Computed values

1. GaAs (F-43m), As_Ga substitutional defect in the Ga core of a 60° full dislocation, Burgers vector 1/2⟨110⟩, line along ⟨110⟩, glide plane (111), core structure: glide set, with a 5/7 ring and a single period, one defect per 16.0 Å of line: HSE06 on r²SCAN geometries (remark: not checked against measurements) thermodynamically stable defect charge state at the core, midgap Fermi level 0.00 e, most stable charge state in the bulk with the Fermi level at mid-gap 1 e, +2/+1 charge-state transition energy in the bulk crystal, away from the dislocation, referenced to the bulk valence band edge 0.50 eV, +1/0 charge-state transition energy in the bulk crystal, away from the dislocation, referenced to the bulk valence band edge 0.86 eV
2. Si (Fd-3m), Na interstitial at the 90° Shockley partial dislocation, Burgers vector 1/6⟨112⟩, line along ⟨110⟩, glide plane (111), core structure: glide set, with the double-period reconstruction, one defect per 15.4 Å of line: HSE06 on r²SCAN geometries (remark: not checked against measurements) thermodynamically stable defect charge state at the core, midgap Fermi level 1 e, most stable charge state in the bulk with the Fermi level at mid-gap 1 e
3. SiC (P63mc), Cr on Si's site at the C core of the basal 90° Shockley partial, 4H polytype, Burgers vector 1/3⟨1-100⟩, line along ⟨11-20⟩, glide plane (0001), core structure: glide set, with the single-period reconstruction, one defect per 12.3 Å of line: HSE06 on r²SCAN geometries (remark: not checked against measurements) thermodynamically stable defect charge state at the core, midgap Fermi level 0.00 e, most stable charge state in the bulk with the Fermi level at mid-gap 0.00 e, charge transition level ε(0/-1) at the dislocation core, relative to the bulk VBM 2.27 eV, +1/0 charge-state transition energy in the bulk crystal, away from the dislocation, referenced to the bulk valence band edge 0.01 eV, 0/-1 charge-state transition energy in the bulk crystal, away from the dislocation, referenced to the bulk valence band edge 2.36 eV, -1/-2 charge-state transition energy in the bulk crystal, away from the dislocation, referenced to the bulk valence band edge 3.04 eV